Computed values

Crystal  Space group  Case  Functional  Remark  Result
amorphous InGaZnO4 (cooled at 270 K/ps)  -  O atom (bonded to 3 In and 1 Zn; 3.36 Å from the defect) at an O vacancy holding two H (charge +2; as one H on metal and a hydroxyl; the missing O was bonded to 2 In and 2 Ga; nearest metals Ga at 1.8 Å, In at 2.0 Å, Ga at 2.4 Å, In at 2.6 Å and In at 3.7 Å)  r2SCAN  such values missed their lab check; a learned potential made the glass; the sign means little, as η is near 1  ¹⁷O QCC (C_Q) 1.79 MHz; asymmetry ηQ of the quadrupole coupling tensor 0.99
amorphous SiO2 slab bearing 4.1 OH per square nanometer of surface  -  band of the bend of CH bonded to two C (the 4th highest in wavenumber of 6 such; 2 modes per cell) at the reacting site after the step O-H* + SiPh(OMe)3 → O-SiPh(OMe)2* + MeOH, supercell cross-section 1.5 nm²  r2SCAN+rVV10  not checked against measurements; one small patch, and a learned potential made the glass; the product may have lower forms  infrared intensity per cell for polarization perpendicular to the surface 11 km/mol
amorphous Al2O3 with 7.2 OH per nm²  -  full inhibitor layer of hexanethiol (bound by HexSH + OH* → C6H13S* + H2O), 1.11 nm² cell, 4.5 molecules per nm²  optB88-vdW//r2SCAN+rVV10  r2SCAN+rVV10 missed its lab check on layers' densities and losses; one patch of a glass that a learned potential made; the slab has a lower form  mean per-molecule reaction energy (ΔE) -0.25 eV; reaction energy of re-inserting the least stable molecule into the layer -0.37 eV
aqueous complex formation ([Cu(H2O)6]^2+ + C6H4N3^- = [Cu(C6H4N3)(H2O)4]^+ + 2 H2O)  -  ligand, in any protonation state: benzotriazole  ωB97M-V/C-PCM//B3LYP-D4 with no outer waters  the same calculation in ωB97M-V/SMD missed its lab check  base-10 logarithm of the binding constant K at 25 °C 12.9
gaseous SiMe2Br2  -  name: dibromodimethylsilane  ωB97X-D3(BJ)  -  Hirshfeld charge of the silicon atom 0.34 e; Hirshfeld partial charge on each Me ligand -0.06 e; Hirshfeld atomic charge of each Br -0.11 e
clean (100) surface of CoO  -  ligand transfer O* + SF4 → O-SF3* + F*, which hands F to a top Co atom (originally bonded to 5 O), 1.42 nm^2 surface supercell  RPBE//r2SCAN+rVV10  not checked against measurements; a surface atom is also pulled from its site  E_ads before reaction (negative = bound) -0.90 eV
GaN (gallium(III) nitride)  #186  wurtzite-type, stretched along [2-1-10] with transverse and shear stresses relaxed to zero  RPBE  not checked against measurements  engineering tensile strain at peak stress 27.5 %
a-ZrO2 on a-Al2O3  -  Al atom (bonded to 5 O at 1.83 to 1.95 Å; 4.4 Å from the defect's centre; 1.0 Å into the amorphous Al2O3 from the interface) at interstitial H (charge +1; 2.2 Å into the amorphous Al2O3 from the interface) in a stack  HSE06 ΔSCF  atoms' shifts narrowly missed their lab check; one small model of the interface; includes a wider rearrangement of the stack; the frozen core made Al's shifts 12% off in test molecules  Al 2p chemical shift relative to the same atom in the absence of the defect 0.11 eV
H interstitial near the amorphous HfO2/amorphous InGaZn4O7 interface  -  1.8 Å deep in amorphous HfO2 measured from interface 1, site bonded to 1 O for charge +1 and to 1 Ga + 1 Zn for charge -1, Fermi level at the VBM of amorphous InGaZn4O7, H2 molecules as reservoir  r2SCAN  one site in one model; not checked against measurements  formation energy of the defect with charge q = +1 -1.94 eV
amorphous phase of HfSiO4  -  reaction Si-O + H2 → Si-H + H-O of one molecule with one Si-O bond, for one 1.6 Å Si–O bond selected for low product energy, attacked Si coordinated by 4 O, leaving O by 2 Si, Si–O–Si angle 130°  transition-state theory on r2SCAN+rVV10  not checked against measurements; a learned potential made the glass; may be several orders of magnitude too high; the search is unsure in glasses with a metal; the attacked bond doesn't fully break; no tunnelling or back reaction  log10 rate coefficient (s⁻¹, molecule already at the bond, 25 °C) -15.5; lg r at 25 °C (reaction frequency r per bond in s⁻¹, gas uptake equilibrated at 1 bar) -21.5
O-site N in amorphous In-Zn mixed oxide ([In]:[Zn] = 2:1)  -  4-fold O site, pre-defect In–O distances 2.13/2.17/2.18/2.24 Å  DD-PBE0  a learned potential made the glass; not checked against measurements, and a related check on crystals missed; one site in one model  reaction energy for filling the oxygen vacancy with ½N2 (charge state +2 → -1, Fermi level at the CBM, negative if favorable) 1.92 eV
aqueous cleavage of the Si-Si bond of SiH3-SiH3 (a cluster model of silicon) by water (helped by HF)  -  3 additional explicit water molecules, 1 M etchant, direct pathway without adduct formation  r2SCAN-D4/SMD//B3LYP-D4  this method missed its lab check  activation free energy at 25 °C (largest rise from the reactants or any earlier minimum) 133.5 kJ/mol; log10(k_Eyring/s⁻¹) per bond at 25 °C with 1 mol/L etchant -10.6
gas-phase reaction Fe(C2Me2)(CO)4 → Fe(C2Me2)(CO)3 + CO  -  C2Me2: 2-butyne  a collision-limit estimate on CCSD(T)//PBE0-D3(BJ)  not checked against measurements; a large T1 diagnostic  upper bound on log10(k∞/s⁻¹) at 200 °C 10.6; upper bound on log10(k∞/s⁻¹) at 300 °C 11.9; upper bound on log10(k∞/s⁻¹) at 400 °C 12.8
a parallel bilayer of H-MoTe2 in AbA BcB stacking  -  at -2% biaxial strain, sites lettered from the bottom, anions in capitals  optB86b-vdW  not checked against measurements  electrostatic potential of the top vacuum region relative to the bottom one -45.4 mV; interlayer shear frequency ωS in the rigid-layer model 15.4 cm^-1; wavenumber of the rigid-layer breathing mode 24.0 cm^-1; VB1–VB2 splitting at K 54 meV; change in average atomic-site electrostatic potential from the bottom layer to the top layer -41.8 mV
P21/c HfO2 with 3.12% of the cations replaced by Al and 3.12% by V  -  fully relaxed, single Hf30AlVO64 SQS  LDA  not checked against measurements  average high-frequency dielectric constant ε∞ 5.14
clean Si(001)-(2×1) surface, εxx = εyy = −3.0%  -  reaction Si2H6(g) → Si2H5* + H* (dissociative adsorption) at the two atoms of one dimer (bare Si and bare Si), periodic surface cell, 2.22 nm²  RPBE//r2SCAN+rVV10  r2SCAN+rVV10 missed its lab check on barriers  activation energy with respect to the adsorbed reactant 0.25 eV; saddle-point energy relative to the separated reactants 0.37 eV; reverse barrier height Eb,rev 1.96 eV; overall energy barrier (largest rise from any state to a later one) 0.37 eV